{"formula": "Sr2MgP2", "sg": "Ibam, #72", "xc": "r²SCAN+rVV10", "cell volume per atom [Å³/atom]": 26.3}